Simulation summary

At the r²SCAN (VASP) level, O_Si at the (111) extrinsic stacking fault in cubic elemental silicon (Si) (Fd-3m) (defect charge of 0) shows a Bader charge on O at the site closest to the fault plane of -1.7 e, a distance from O on the site closest to the fault plane to its nearest Si neighbor of 1.690 Å, an off-center displacement of O at the site closest to the fault plane of 1.01 Å, a net atomic charge of O from Bader analysis, far from the fault of -1.7 e, a minimum O–Si distance far from the fault plane of 1.688 Å and an O off-site displacement (far from the fault plane) of 1.05 Å.
According to G0W0@ωB97X-D3(BJ)//ωB97X-D3(BJ), gaseous Fe(CO)4 (name: tetracarbonyliron) (remark: not checked against measurements; a ground state's spin is unsure) has an E_B of occupied level 1 (numbered from the HOMO, degenerate levels grouped) of 8.0 eV, an E_B of occupied level 2 (numbered from the HOMO, degenerate levels grouped) of 8.0 eV, an E_B of occupied level 3 (numbered from the HOMO, degenerate levels grouped) of 8.1 eV, an E_B of occupied level 4 (numbered from the HOMO, degenerate levels grouped) of 8.3 eV, an E_B of occupied level 5 (numbered from the HOMO, degenerate levels grouped) of 9.0 eV and an E_B of occupied level 6 (numbered from the HOMO, degenerate levels grouped) of 9.2 eV.
According to r²SCAN on HSE06 geometries, the nitrogen-silicon pair (N_P–Si_Ga) in zinc-blende gallium monophosphide (charge 0, spin 1/2, about Cs symmetry, nucleus: N with 1 Si at 1.83 Å and 3 Ga at 2.12 to 2.14 Å, part of the defect, 1.83 Å from the atom with the most spin) (remark: probably depends on the cell's size; in a test radical the isotropic part was over 25% off the all-electron value) has a ¹⁴N Fermi contact hyperfine constant of 199 MHz and a ¹⁴N anisotropic hyperfine constant b (A∥ = a + 2b) of 0.32 MHz.
At the HSE06 hybrid DFT level, the zirconium-zirconium pair (Zr_Hf–Zr_Hf) in orthorhombic hafnium(IV) oxide (HfO₂) (Pca2₁) (charge -1, spin 1/2, about C1 symmetry, nucleus: O with 2 Hf at 2.11 to 2.12 Å and 2 Zr at 2.20 to 2.26 Å, 2.2 Å from the atom with the most spin) (remark: the electron may be partly the host's own) shows a ¹⁷O HFC principal value A_ii (lowest in magnitude) of -0.27 MHz, a principal component of A(¹⁷O) with the second-largest magnitude of 0.87 MHz, a largest-magnitude principal value of the ¹⁷O hyperfine tensor of -18.0 MHz and a core-polarization contribution to the ¹⁷O isotropic hyperfine coupling constant of 3.55 MHz.
According to r²SCAN+rVV10, the band of the antisymmetric W-Cl stretch of Cl bonded to Mo and W (one mode per cell) at the reacting site after the step WCl5 → WCl4* + Cl* on bare Mo(110) (1.1 nm² cell) (remark: such values missed their lab check in r2SCAN+rVV10; the product may have lower forms) has an ω_harm of 308 cm⁻¹.
According to TASK, interstitial O near the a-Al₂O₃/a-InGaZn₄O₇ interface (5.1 Å from interface 1 in a-Al₂O₃, bonded to 3 Al for q = 0 and to 3 Al for q = -2) (remark: one site in one model; the defect moves or rebonds away from this site; not converged with the cell's size; the same calculation in HSE06 missed its lab check) has a trap energy E_T − E_V for the -1/-2 transition, with respect to the a-InGaZn₄O₇ valence band of 1.13 eV.
At the rev-vdW-DF2//r²SCAN+rVV10 level, the reaction HF(g) → HF(surface, split or whole) on rearranged form of fluorinated wurtzite ZnO(10-10), with F, after adsorbing 3.0 HF per nm² (1.34 nm² cell) (remark: not checked against measurements; a rebuilt layer, which a real surface needn't reach) shows a mean energy of reaction for building up this coverage from zero of -0.64 eV and a coverage-averaged reaction energy, 1.5 nm⁻² → this coverage of -0.62 eV.
According to r2SCAN meta-GGA, an iron-for-gallium substitution (Fe_Ga) in monoclinic gallium sesquioxide (Ga octahedral site, q=+1, 2 unpaired spins) has a Fe–O distance (5th to 6th nearest O atoms) of 1.99 Å and a bond-stretching force constant k between Fe and its 5th through 6th closest O atoms of 3.3 eV/Å².
According to optB88-vdW on rev-vdW-DF2 geometries, an ordered monolayer of the amine C10H6F17N (R-NH2 → RNH2*, R = 1H,1H,2H,2H-perfluorodecyl) on clean Co(0001) single-crystal surface (Γ = 3.81 molecules nm⁻², 2/cell) (remark: not checked against measurements) has a SAM formation energy per molecule vs the unfunctionalized surface and gas-phase precursor (negative if exothermic) of -2.09 eV.
At the HSE06 hybrid DFT level, Ga on Al's site next to a vacancy of O in θ-Al2O3 (C2/m) (charge -1, spin 1/2, on the Al site with 4 O at a mean 1.77 Å and the O site with 3 Al at a mean 1.79 Å, about C1 symmetry, nucleus: Al with 5 O at 1.89 to 2.05 Å, with the most spin) (remark: the sign means little, as η is near 1) shows a quadrupole coupling constant C_Q(²⁷Al) of -4.51 MHz and an EFG asymmetry parameter η of 0.96.
At the HISS + one-dimensional multiphonon theory with HSE06 coupling level, a phosphorus-for-nitrogen substitution (P_N) in wurtzite aluminium nitride (N↑ − N↓ equivalent to 1 μB at q = +1 and 0 μB at q = 0) (remark: from an extrapolated curve; depends on where the coupling is taken; such values missed their lab check badly, and real capture can be far faster) shows a direct nonradiative multiphonon hole capture cross section at T = 300 K, initial charge state 0 of 6.9e-15 cm².
According to PBE0-D3(BJ)//ωB97X-D3(BJ), an intermediate of the gas-phase ligand exchange Pt(CH3)2(cod) + SiH2Cl2 → PtH(CH3)(cod) + SiHCl2CH3 (singlet, whose only reacting bonds are the old Pt-C and the new Pt-H; cod: 1,5-cyclooctadiene) (remark: not checked against measurements) has a H − H(separated reactants) at 298 K of -22.2 kJ mol⁻¹.
At the one-shot HSE06 on r²SCAN+rVV10 orbitals and geometries level, a free-standing (101) slab of polar orthorhombic (Pca21) Hf₀.₅Zr₀.₅O₂ with 8 cation layers (polar axis c, Hf and Zr in alternate planes, with 1 × (O replaced by N on the positive face and H⁺ added on the negative face) per 37 Å² cell) (remark: not checked against measurements; the bare film is only metastable; sensitive to the arrangement of H) shows an ionization energy shift with respect to the bare film (referenced to the bulk band edge, average of both faces) of -0.25 eV.
According to r2SCAN meta-GGA, iridium diffusing by the vacancy mechanism in hexagonal molybdenum monocarbide (MoC) (P-6m2) (Mo-site substitutional–vacancy pair, vacancy also on the Mo site) (remark: not checked against measurements) has an E_b(solute–vacancy), with E_b > 0 for attraction of 0.55 eV.
At the r2SCAN meta-GGA level, polar orthorhombic (Pca21) HfO2 with Ho on 12.5% of the cation sites and compensating vacancies on 3.12% of the O sites (stress-free, one quasi-random Hf28Ho4O62 cell, uniform polarization reversal with oxygen crossing the cation planes, through Pbcm) (remark: not checked against measurements) shows an energy barrier to polarisation reversal, ΔE_b of 190.0 meV per formula unit, a reaction energy of polarization switching, E_final − E_initial, without dopant rearrangement of 23.2 meV per formula unit and a half the switched polarization along c of 70.3 μC/cm².
According to DFT (PBEsol), the band of the up-and-down vibration of H bonded to three Ru (the lower in wavenumber of 2 such; one mode per cell) at the reacting site after the step SiH2* → SiH* + H* (earlier: SiH4 dissociates at its bond to H, then the fragment gives H to the face) on bare Ru(0001) (1.0 nm² cell) (remark: such values missed their lab check in r2SCAN+rVV10; one H had left the Si atom beforehand, which the equation doesn't show; the product may have lower forms) has an ω_harm of 1155 cm⁻¹.